DFT results

Task: estimate the rev-vdW-DF2 result for SiClN(C(CH3)(NCH3))(CH3) adsorbed on Si-terminated CoSi2(111).
Answer: shortest N-Si distance (adsorbate N, surface Si) 1.91 Å, shortest Si-Co distance (adsorbate Si, surface Co) 2.18 Å, shortest silicon-silicon bond from adsorbate to surface 2.31 Å, longest C-N bond length in the adsorbate 1.47 Å, C–C bond distance in the adsorbate 1.50 Å and r(N–Si) within the adsorbate 1.82 Å